r2SCAN+U run on ZnMn2F6 (P42/mnm), (110) surface plane, top layer 3 F, then Zn2Mn4F6, from the bulk band edges finished: conduction band minimum below the vacuum level = 3.75 eV
r2SCAN with HSE06 band edges run on RbGaCr2O8 (C2/m), Mg on the Ga site (remark: further charges may be stable) finished: zero-phonon line for electron capture in charge state 0 = 2.68 eV, structural relaxation energy after a defect of charge 0 captures an electron = 0.66 eV, mean energy of the phonons coupled to electron capture by a center of charge 0 = 65 meV, lower bound on the Huang–Rhys factor S for electron capture in charge state 0 = 10.2, classical NMP barrier (e⁻ capture, initial charge state 0) = 1.55 eV, luminescence peak if a centre of charge 0 captures an electron radiatively = 2.03 eV
DFT (r2SCAN) run on Y5Sn3 (P63/mcm), (10-10) surface, ending in Sn over Y finished: surface energy σ = 1.17 J m-2
r2SCAN with HSE06 band edges run on lutetium tantalate (I41/a), Nd on the Lu site, in the growth that favours it most (remark: further charges may be stable) finished: ΔHf (EF = E_VBM + Eg/2) = 0.35 eV
DFT (r2SCAN) run on ScFe6Ge6 (P6/mmm), (10-11) surface plane, top layer a half layer of Sc, then Ge finished: mean of the two principal surface stresses (tension positive) = 1.8 N/m
DFT (r2SCAN) run on Sr4Ga(CN2)N3 (P21/c) finished: first-neighbor distance r(C–N) = 1.23 Å, first-neighbor distance r(Ga–N) = 1.88 Å, first-neighbor distance r(Sr–N) = 2.47 Å
DFT (r2SCAN) run on Sr3Ag2Al7 (R-3m), (0001) surface plane, top layer a half layer of Al, then Sr finished: out-of-plane displacement of outer aluminum atoms (positive away from the slab centre) = -0.34 Å
DFT (r2SCAN) run on Heusler Pd2MnIn, (111) surface plane, top layer Mn, then Pd and, on the other side, top layer Pd, then In finished: average surface formation energy = 1.40 J m-2, half the trace of the mean surface stress tensor (tensile positive) = 0.6 N/m
DFT (r2SCAN) run on MoPt2-type VPt2 (Immm), (001) surface, ending in Pt over V finished: site-projected magnetic moment of the outermost V atoms = 1.61 Bohr magnetons
r2SCAN with HSE06 band edges run on CaCuP (P63/mmc), La on the Ca site, in the growth that favours it most finished: formation energy in the +1 charge state with the Fermi level at the valence band maximum = 0.57 eV, formation energy in the 0 charge state with the Fermi level at the valence band maximum = 0.81 eV
r2SCAN+rVV10 with HSE06 band edges run on BiTeI (P21/m), Te on Bi's site finished: number of unpaired electrons (q = +1) = 0.00, number of unpaired electrons (q = 0) = 1, number of unpaired electrons (q = -1) = 0.00, number of unpaired electrons (q = -3) = 0.00
r2SCAN+rVV10 with HSE06 band edges run on Cd3ZnSe4 (P-43m), Se-on-Cd antisite (remark: further charges may be stable) finished: number of unpaired electrons (q = +2) = 0.00, number of unpaired electrons (q = +1) = 1, number of unpaired electrons (q = 0) = 0.00, number of unpaired electrons (q = -2) = 0.00
r2SCAN+rVV10 run on InGa3As4 (P-43m), (210) surface plane, top layer As, then InGa, from the bulk band edges finished: E_vac − E_VBM = 4.68 eV
DFT (r2SCAN) run on manganese(III) sulfide (R-3), (10-11) surface plane, top layer a half layer of S, then a half layer of Mn, a half layer of S and S finished: out-of-plane displacement of outer sulfur atoms (positive away from the slab centre) = -0.06 Å
hybrid DFT (HSE06) run on InAl7N8 (Cm), Ni on In's site finished: emission FWHM at 300 K for electron capture in charge state 0 = 0.57 eV
hybrid DFT (HSE06) run on Al3BC3 (P63cm), Al self-interstitial finished: ε(0/-) − Ev = 1.66 eV, Ec − ε(0/-) = 0.92 eV, ε(-/2-) − Ev = 2.23 eV, Ec − ε(-/2-) = 0.34 eV, ε(2-/3-) − Ev = 2.48 eV, Ec − ε(2-/3-) = 0.09 eV
hybrid DFT (HSE06) run on Mg2NiO3 (Immm), (010) surface, ending in Mg2NiO3 over Mg2NiO3, from the bulk band edges finished: E_vac − E_VBM = 5.67 eV
DFT (r2SCAN) run on lacunar spinel GaV4Se8 (F-43m), (100) surface plane, top layer 4 Se, then 2 V finished: site-projected magnetic moment of the outermost V atoms = 1.59 Bohr magnetons
DFT (r2SCAN) run on Er(SeO3)Cl (Pnma), (101) surface plane, top layer O (out of SeO), then Se (out of SeO) and Cl, from the bulk band edges (remark: 4f levels left out) finished: conduction band minimum below the vacuum level = 3.01 eV
r2SCAN with HSE06 band edges run on CuAlGeS4 (I-4), Cr on the Cu site (remark: further charges may be stable) finished: emission FWHM at 300 K for electron capture in charge state +1 = 0.29 eV
hybrid DFT (HSE06) run on cubic Sc2O3 (Ia-3), F on O's site next to Si on Sc's site finished: ε(2+/0) − Ev = 4.69 eV, Ec − ε(2+/0) = 1.00 eV, ε(0/2-) − Ev = 5.29 eV, Ec − ε(0/2-) = 0.41 eV
DFT (r2SCAN) run on LiB6C (Amm2), (011) surface plane, top layer B, then 2 B and Li and, on the other side, top layer 2 C, then Li finished: average surface formation energy = 3.17 J m-2, half the trace of the mean surface stress tensor (tensile positive) = -0.5 N/m
r2SCAN with HSE06 band edges run on weberite-type Y3TaO7 (C2221), Y-on-Ta antisite finished: ε(-/2-) − Ev = 1.30 eV, Ec − ε(-/2-) = 3.85 eV
DFT (r2SCAN) run on GaN1−xSbx (x = 0.067) (F-43m), randomly substituted solid solution finished: mixing enthalpy ΔH_mix = 161.6 meV/atom, Ω (regular solution model) = 5.193 eV per shared site, ρ = 6.19 g/cm³, relative excess volume V^E/V_Vegard = -0.1 %
hybrid DFT (HSE06) run on magnesium oxide, O-vacancy-assisted migration of O-site N, rock-salt, 1+ charge state (remark: this method missed its lab check) finished: three-dimensional diffusion barrier = 2.46 eV
DFT (r2SCAN) run on BiSc6S4 (Cmcm), (100) surface plane, top layer BiSc6S4, then BiSc6S4 finished: out-of-plane displacement of outer sulfur atoms (positive away from the slab centre) = -0.01 Å, out-of-plane displacement of outer bismuth atoms (positive away from the slab centre) = 0.32 Å
r2SCAN+U+rVV10 run on GaVI4 (P2/m) finished: layer exfoliation energy = 13.6 meV Å⁻², layer exfoliation energy (ΔE_exf) = 68 meV/atom, E_exf (lower-energy stacking) = 13.9 meV Å⁻², N(EF) of the monolayer = 0.24 per eV per atom, single-layer band overlap = 0.27 eV
hybrid DFT (HSE06) run on Ca2GeSiN4 (I-4), Sb on Ge's site finished: ε(+/-) − Ev = 3.13 eV, Ec − ε(+/-) = 1.88 eV
r2SCAN with HSE06 band edges run on Ga3O3(PO4) (R3m), F on the O site, site 9b at 0.21 0.79 0.77 finished: zero-phonon line energy E_ZPL for capture of a hole by the defect with charge 0 = 4.86 eV, reorganisation energy λ for hole capture by a centre of charge 0 = 1.81 eV, ⟨ħω⟩ (h⁺ capture, initial q = 0) = 57 meV, lower bound on the Huang–Rhys factor S for hole capture in charge state 0 = 31.9, classical barrier ΔEb for non-radiative hole capture in the 0 charge state = 1.28 eV, emission peak energy for radiative hole capture in charge state 0 = 3.04 eV
r2SCAN with HSE06 band edges run on CuHg2AlS4 (I-4), Mg on the Al site, in the growth that favours it most finished: ΔHf (EF = E_VBM + Eg/2) = 0.57 eV
DFT (r2SCAN) run on T-phase Mg3Mn2Al18, (110) surface plane, top layer a half layer of MgMn, then 2 Al finished: mean of the two principal surface stresses (tension positive) = 2.0 N/m
r2SCAN+rVV10 with HSE06 band edges run on zincblende indium arsenide (F-43m), Li on the In site, in the growth that favours it most (remark: further charges may be stable) finished: formation energy in the 0 charge state with the Fermi level at the valence band maximum = 2.02 eV, formation energy in the -1 charge state with the Fermi level at the valence band maximum = 2.04 eV, formation energy in the -2 charge state with the Fermi level at the valence band maximum = 2.13 eV